First-principles data

| formula | symmetry | method | remark | result | experimental value |
|---|---|---|---|---|---|
| tetragonal AgInGeTe₄ | I4̄ | HSE | - | electronic dielectric constant 10.0; index of refraction 3.16; birefringence δ 0.021; electronic zero-frequency reflectivity R(0) 0.270; high-frequency polarizability α∞ 40.2 Å³ per formula unit | - |
| orthorhombic Ba₅Ga₆O₁₄ | Cmc2₁ | r²SCAN | - | electronic dielectric constant 3.42; ionic permittivity 6.82; index of refraction 1.85; birefringence δ 0.019; electronic zero-frequency reflectivity R(0) 0.089; high-frequency polarizability α∞ 43.2 Å³ per formula unit | - |
| monoclinic Ca₂Sn₃O₈ | C2/m | r²SCAN | - | electronic dielectric constant 3.44; ionic permittivity 5.55; index of refraction 1.86; birefringence δ 0.127; electronic zero-frequency reflectivity R(0) 0.090; high-frequency polarizability α∞ 19.3 Å³ per formula unit | - |
| trigonal Pd₃V₂S₈ | P3̄m1 | HSE | - | electronic dielectric constant 7.46; index of refraction 2.73; birefringence δ 0.370; electronic zero-frequency reflectivity R(0) 0.215; high-frequency polarizability α∞ 46.9 Å³ per formula unit | - |
| monoclinic LuY₁₅O₂₄ | C2 | HSE | - | electronic dielectric constant 3.55; index of refraction 1.89; birefringence δ 0.001; electronic zero-frequency reflectivity R(0) 0.094; high-frequency polarizability α∞ 65.3 Å³ per formula unit | - |
| Bi2Te2O5(TeO3)2 | P21/c | HSE | - | electronic dielectric constant 4.73; index of refraction 2.17; birefringence δ 0.066; electronic zero-frequency reflectivity R(0) 0.137; high-frequency polarizability α∞ 35.2 Å³ per formula unit | Bi2Te2O5(TeO3)2 (chekhovichite, P21): refractive index 2.45 (at 589 nm, least principal value) |
| monoclinic LaScGeO₅ | C2/c | r²SCAN | - | electronic dielectric constant 3.86; ionic permittivity 17.5; index of refraction 1.96; birefringence δ 0.103; electronic zero-frequency reflectivity R(0) 0.106; high-frequency polarizability α∞ 12.6 Å³ per formula unit | - |
| triclinic CuGa₂SeS₃ | P1 | HSE | - | electronic dielectric constant 9.72; index of refraction 3.12; birefringence δ 0.640; electronic zero-frequency reflectivity R(0) 0.264; high-frequency polarizability α∞ 26.4 Å³ per formula unit | - |
| NiRe2O8 | C2/m | HSE | - | electronic dielectric constant 3.27; index of refraction 1.81; birefringence δ 0.077; electronic zero-frequency reflectivity R(0) 0.083; high-frequency polarizability α∞ 16.1 Å³ per formula unit | - |
| monoclinic Sr₂CaWO₆ | P2₁/c | HSE | - | electronic dielectric constant 3.78; index of refraction 1.94; birefringence δ 0.016; electronic zero-frequency reflectivity R(0) 0.103; high-frequency polarizability α∞ 15.9 Å³ per formula unit | - |
| rhombohedral La₂ZnZrO₆ | R3̄ | HSE | - | electronic dielectric constant 4.39; index of refraction 2.09; birefringence δ 0.102; electronic zero-frequency reflectivity R(0) 0.125; high-frequency polarizability α∞ 16.8 Å³ per formula unit | - |
| triclinic strontium metagermanate (SrGeO₃) | P1̄ | HSE | - | electronic dielectric constant 2.90; index of refraction 1.70; birefringence δ 0.018; electronic zero-frequency reflectivity R(0) 0.068; high-frequency polarizability α∞ 6.97 Å³ per formula unit | - |
| orthorhombic CsPdAlF₆ | Pnma | r2SCAN and HSE06 | - | electronic dielectric constant 2.30; ionic permittivity 4.52; index of refraction 1.52; birefringence δ 0.058; electronic zero-frequency reflectivity R(0) 0.042; high-frequency polarizability α∞ 10.0 Å³ per formula unit | - |
| cubic Rb₂PtH₆ | Fm3̄m | HSE | - | electronic dielectric constant 2.59; index of refraction 1.61; birefringence δ 0.000; electronic zero-frequency reflectivity R(0) 0.054; high-frequency polarizability α∞ 12.7 Å³ per formula unit | - |
| tetragonal AgSb₂F₁₁ | I4/mcm | r²SCAN | has imaginary modes | electronic dielectric constant 2.21; ionic permittivity 3.55; index of refraction 1.49; birefringence δ 0.023; electronic zero-frequency reflectivity R(0) 0.038; high-frequency polarizability α∞ 15.0 Å³ per formula unit | - |
| Mg2ZrSnO6 | R3 | r²SCAN | - | electronic dielectric constant 3.84; ionic permittivity 10.3; index of refraction 1.96; birefringence δ 0.022; electronic zero-frequency reflectivity R(0) 0.105; high-frequency polarizability α∞ 13.2 Å³ per formula unit | - |
| orthorhombic SrFeN₃ | Cmcm | HSE | - | electronic dielectric constant 8.24; index of refraction 2.87; birefringence δ 0.981; electronic zero-frequency reflectivity R(0) 0.234; high-frequency polarizability α∞ 11.7 Å³ per formula unit | - |
| monoclinic potassium scandium tetrafluoride (KScF₄) | C2/m | r²SCAN | - | electronic dielectric constant 2.04; ionic permittivity 5.18; index of refraction 1.43; birefringence δ 0.011; electronic zero-frequency reflectivity R(0) 0.031; high-frequency polarizability α∞ 6.15 Å³ per formula unit | - |
| monoclinic Sr₂FeN₂ | C2/m | HSE | - | electronic dielectric constant 6.28; index of refraction 2.51; birefringence δ 0.331; electronic zero-frequency reflectivity R(0) 0.185; high-frequency polarizability α∞ 13.9 Å³ per formula unit | - |
| SrYbSi4N7 | P63mc | r2SCAN and HSE06 | - | electronic dielectric constant 4.58; index of refraction 2.14; birefringence δ 0.003; electronic zero-frequency reflectivity R(0) 0.132; high-frequency polarizability α∞ 19.6 Å³ per formula unit | - |
| orthorhombic Cu₈GeS₆ | Pmn2₁ | r²SCAN | - | electronic dielectric constant 9.94; ionic permittivity 6.85; index of refraction 3.15; birefringence δ 0.130; electronic zero-frequency reflectivity R(0) 0.269; high-frequency polarizability α∞ 42.5 Å³ per formula unit | - |
| tetragonal scheelite bismuth orthovanadate | - | HSE | - | electronic dielectric constant 5.97; index of refraction 2.44; birefringence δ 0.172; electronic zero-frequency reflectivity R(0) 0.176; high-frequency polarizability α∞ 11.3 Å³ per formula unit | BiVO4 (phase not stated): refractive index 2.45 (at 670 nm, mean index) |
| monoclinic Ag₂CdSiSeS₃ | Cm | r²SCAN | - | electronic dielectric constant 6.16; ionic permittivity 3.16; index of refraction 2.48; birefringence δ 0.063; electronic zero-frequency reflectivity R(0) 0.181; high-frequency polarizability α∞ 27.8 Å³ per formula unit | - |
| tetragonal Mg₂CrF₆ | P4₂/mnm | HSE | - | electronic dielectric constant 2.08; index of refraction 1.44; birefringence δ 0.014; electronic zero-frequency reflectivity R(0) 0.033; high-frequency polarizability α∞ 6.50 Å³ per formula unit | - |